low-density non-crystalline InGaZnO₄ (mass density 4.75 g/cm³), H atom (neighbours Ga at 1.60 Å (which has 3 O), In at 2.33 Å (4 O); nearest O at 2.74 and 2.78 Å) at an O vacancy holding one H (charge 0; as H on metal; the missing O was bonded to 2 In and 1 Ga; nearest metals Ga at 1.8 Å, In at 2.3 Å, Zn at 2.9 Å, In at 3.0 Å and Ga at 3.1 Å); HSE06 on r²SCAN geometries (remark: a learned potential made the glass; this form is never the stable one in HSE06); site-projected s spin magnetisation (PAW sphere): 0.002 electrons
amorphous phase of In-Ga-Zn-O with 1:3:6 cation stoichiometry, O atom (neighbours Zn at 1.96 Å (which has 3 O), Zn at 2.05 Å (4 O), In at 2.19 Å (5 O), In at 2.26 Å (5 O); 2.94 Å from the defect) at an O vacancy holding one H (charge 0; as H on metal; the missing O was bonded to 1 Ga and 3 Zn; nearest metals Zn at 1.5 Å, Zn at 1.9 Å, Zn at 2.3 Å, Ga at 2.5 Å and In at 3.6 Å); HSE06 on r²SCAN geometries (remark: a learned potential made the glass; it may ionize in a larger cell; this form is never the stable one in HSE06); site-projected s spin magnetisation (PAW sphere): 0.005 electrons; on-site p spin magnetisation within the PAW radius: 0.038 electrons
amorphous oxide of In and Ga in the atomic ratio 1:5, H atom (nearest O at 0.982 and 2.42 Å; its O has Ga at 1.92 Å (which has 3 O), In at 2.13 Å (6 O)) at an O vacancy with one H 3.1 Å away (charge 0; as a hydroxyl; the missing O was bonded to 1 In and 2 Ga; the metals nearest to the vacant site are Ga at 1.5 Å, Ga at 1.5 Å, Ga at 3.0 Å, In at 3.0 Å and In at 3.4 Å); LAK on r²SCAN geometries (remark: a learned potential made the glass; this form is never the stable one in HSE06); site-projected s spin magnetisation (PAW sphere): -0.007 electrons
amorphous phase of In-Ga-Zn-O with 1:2:1 cation stoichiometry, Zn atom (neighbours O at 1.90, 1.93 and 2.01 Å; nearest metal Ga at 3.18 Å; 2.15 Å from the defect) at an O vacancy holding one H (charge 0; as H on metal; the missing O was bonded to 1 In, 1 Ga and 1 Zn; nearest metals Ga at 1.8 Å, Zn at 2.2 Å, In at 2.5 Å, Zn at 3.2 Å and Ga at 3.2 Å); HSE06 on r²SCAN geometries (remark: a learned potential made the glass; this form is never the stable one in HSE06); site-projected s spin magnetisation (PAW sphere): 0.009 electrons; on-site p spin magnetisation within the PAW radius: 0.014 electrons; n_d↑ − n_d↓ in the atom's PAW sphere: 0.007 electrons
amorphous phase of In-Ga-Zn-O with 2:3:1 cation stoichiometry, Ga atom (neighbours O at 1.84, 1.87 and 1.98 Å; nearest metal Zn at 2.62 Å; 2.44 Å from the defect) with the most spin in its sphere at an O vacancy holding one H (charge 0; as H on metal; the missing O was bonded to 3 In; nearest metals In at 2.0 Å, In at 2.1 Å, Ga at 2.4 Å, In at 2.6 Å and Ga at 3.1 Å); LAK on r²SCAN geometries (remark: a learned potential made the glass; it may ionize in a larger cell; this form is never the stable one in HSE06); site-projected s spin magnetisation (PAW sphere): 0.151 electrons; on-site p spin magnetisation within the PAW radius: 0.122 electrons; n_d↑ − n_d↓ in the atom's PAW sphere: 0.003 electrons
amorphous phase of In-Ga-Zn-O with 1:1:2 cation stoichiometry, Ga atom (neighbours O at 1.84, 1.84, 1.88 and 1.90 Å; nearest metal In at 3.08 Å; 6.63 Å from the defect) at an O vacancy holding one H (charge 0; as H on metal; the missing O was bonded to 2 Ga and 1 Zn; nearest metals Ga at 1.5 Å, Zn at 2.0 Å, In at 3.0 Å, Zn at 3.2 Å and Zn at 3.3 Å); r2SCAN meta-GGA (remark: a learned potential made the glass; this form is never the stable one in HSE06); site-projected s spin magnetisation (PAW sphere): 0.008 electrons; on-site p spin magnetisation within the PAW radius: 0.006 electrons; n_d↑ − n_d↓ in the atom's PAW sphere: 0.001 electrons
amorphous oxide of Ga and Zn in the atomic ratio 2:1, Ga atom (neighbours O at 1.85, 1.87, 1.91 and 2.20 Å; nearest metal Ga at 2.82 Å; 4.17 Å from the defect) at an O vacancy holding one H (charge 0; as H on metal; the missing O was bonded to 2 Ga and 1 Zn; nearest metals Ga at 1.6 Å, Zn at 1.8 Å, Ga at 3.0 Å, Zn at 3.3 Å and Ga at 3.4 Å); HSE06 on r²SCAN geometries (remark: a learned potential made the glass; this form is never the stable one in HSE06); site-projected s spin magnetisation (PAW sphere): 0.044 electrons; on-site p spin magnetisation within the PAW radius: 0.052 electrons; n_d↑ − n_d↓ in the atom's PAW sphere: 0.015 electrons
amorphous oxide of In and Zn in the atomic ratio 2:1, In atom (neighbours O at 2.01, 2.06 and 2.08 Å; nearest metal In at 2.99 Å; 2.94 Å from the defect) with the most spin in its sphere at an O vacancy holding one H (charge 0; as H on metal; the missing O was bonded to 3 In; nearest metals In at 2.1 Å, In at 2.2 Å, In at 2.8 Å, In at 2.9 Å and In at 3.5 Å); LAK on r²SCAN geometries (remark: a learned potential made the glass; the structure isn't a minimum in HSE06; this form is never the stable one in HSE06); site-projected s spin magnetisation (PAW sphere): 0.061 electrons; on-site p spin magnetisation within the PAW radius: 0.079 electrons; n_d↑ − n_d↓ in the atom's PAW sphere: 0.008 electrons
amorphous oxide of In and Ga in the atomic ratio 1:2, O atom (neighbours Ga at 1.80 Å (which has 3 O), Ga at 1.85 Å (4 O), In at 2.25 Å (5 O); 5.47 Å from the defect) at an O vacancy holding one H (charge 0; as H on metal; the missing O was bonded to 2 In and 2 Ga; nearest metals Ga at 1.7 Å, Ga at 2.3 Å, In at 2.4 Å, In at 2.6 Å and Ga at 3.6 Å); HSE06 on r²SCAN geometries (remark: a learned potential made the glass; it may ionize in a larger cell; this form is never the stable one in HSE06); site-projected s spin magnetisation (PAW sphere): 0.016 electrons; on-site p spin magnetisation within the PAW radius: 0.083 electrons
amorphous oxide of Ga and Zn in the atomic ratio 1:1, Ga atom (neighbours O at 1.80, 1.81, 1.87 and 1.94 Å; nearest metal Zn at 3.11 Å; 3.86 Å from the defect) at an O vacancy holding one H (charge 0; as H on metal; the missing O was bonded to 2 Ga and 2 Zn; nearest metals Ga at 1.7 Å, Ga at 1.9 Å, Zn at 2.2 Å, Zn at 2.4 Å and Zn at 3.5 Å); r2SCAN meta-GGA (remark: a learned potential made the glass; this form is never the stable one in HSE06); site-projected s spin magnetisation (PAW sphere): 0.004 electrons; on-site p spin magnetisation within the PAW radius: 0.004 electrons; n_d↑ − n_d↓ in the atom's PAW sphere: 0.001 electrons
amorphous oxide of Ga and Zn in the atomic ratio 1:2, O atom (neighbours Ga at 1.83 Å (which has 4 O), Zn at 1.90 Å (3 O), Zn at 2.00 Å (5 O); 2.53 Å from the defect) at an O vacancy (charge +1; the missing O was bonded to 2 Ga and 1 Zn; nearest metals Zn at 1.4 Å, Ga at 2.1 Å, Ga at 2.5 Å, Ga at 2.7 Å and Ga at 3.3 Å); LAK on r²SCAN geometries (remark: a learned potential made the glass; this form is never the stable one in HSE06); site-projected s spin magnetisation (PAW sphere): 0.008 electrons; on-site p spin magnetisation within the PAW radius: 0.061 electrons
amorphous phase of In-Ga-Zn-O with 1:4:1 cation stoichiometry, O atom (neighbours Ga at 1.84 Å (which has 4 O), Ga at 1.92 Å (5 O), In at 2.15 Å (4 O); 5.39 Å from the defect) at an O vacancy holding one H (charge 0; as H on metal; the missing O was bonded to 3 Ga and 1 Zn; nearest metals Ga at 1.7 Å, Ga at 1.9 Å, Ga at 2.5 Å, Zn at 2.7 Å and Ga at 3.6 Å); HSE06 on r²SCAN geometries (remark: a learned potential made the glass; it may ionize in a larger cell; this form is never the stable one in HSE06); site-projected s spin magnetisation (PAW sphere): 0.011 electrons; on-site p spin magnetisation within the PAW radius: 0.083 electrons
amorphous oxide of Ga and Zn in the atomic ratio 1:5, O atom (neighbours Ga at 1.86 Å (which has 4 O), Zn at 1.99 Å (4 O), Zn at 1.99 Å (2 O), Zn at 2.14 Å (5 O); 3.02 Å from the defect) at an O vacancy holding one H (charge 0; as H on metal; the missing O was bonded to 2 Ga and 1 Zn; nearest metals Ga at 1.7 Å, Zn at 2.0 Å, Ga at 2.9 Å, Zn at 3.0 Å and Zn at 3.3 Å); HSE06 on r²SCAN geometries (remark: a learned potential made the glass; it may ionize in a larger cell; this form is never the stable one in HSE06); site-projected s spin magnetisation (PAW sphere): 0.008 electrons; on-site p spin magnetisation within the PAW radius: 0.030 electrons
amorphous oxide of In and Zn in the atomic ratio 1:2, Zn atom (neighbours O at 1.92, 1.98 and 1.99 Å; H at 1.63 Å; nearest metal Zn at 2.71 Å; 1.63 Å from the defect) at an O vacancy holding one H (charge 0; as H on metal; the missing O was bonded to 1 In and 3 Zn; nearest metals Zn at 2.0 Å, Zn at 2.3 Å, Zn at 2.3 Å, In at 2.4 Å and Zn at 2.7 Å); HSE06 on r²SCAN geometries (remark: a learned potential made the glass; it may ionize in a larger cell; this form is never the stable one in HSE06); site-projected s spin magnetisation (PAW sphere): 0.003 electrons; on-site p spin magnetisation within the PAW radius: 0.005 electrons; n_d↑ − n_d↓ in the atom's PAW sphere: 0.001 electrons
amorphous oxide of Ga and Zn in the atomic ratio 5:1, Ga atom (neighbours O at 1.87, 1.94, 1.98 and 2.08 Å; H at 1.65 Å; nearest metal Ga at 2.98 Å; 1.65 Å from the defect) at an O vacancy holding one H (charge 0; as H on metal; the missing O was bonded to 3 Ga; nearest metals Ga at 1.8 Å, Ga at 1.9 Å, Ga at 2.5 Å, Ga at 3.0 Å and Zn at 3.0 Å); r2SCAN meta-GGA (remark: a learned potential made the glass; this form is never the stable one in HSE06); site-projected s spin magnetisation (PAW sphere): 0.023 electrons; on-site p spin magnetisation within the PAW radius: 0.021 electrons; n_d↑ − n_d↓ in the atom's PAW sphere: 0.005 electrons
Ga₂O₃ in the amorphous state, O atom (neighbours Ga at 1.83 Å (which has 4 O), Ga at 1.91 Å (5 O), Ga at 2.05 Å (5 O); 2.73 Å from the defect) at an O vacancy holding one H (charge 0; as H on metal; the missing O was bonded to 4 Ga; nearest metals Ga at 1.7 Å, Ga at 2.2 Å, Ga at 2.2 Å, Ga at 2.3 Å and Ga at 3.4 Å); LAK on r²SCAN geometries (remark: a learned potential made the glass; this form is never the stable one in HSE06); site-projected s spin magnetisation (PAW sphere): 0.011 electrons; on-site p spin magnetisation within the PAW radius: 0.049 electrons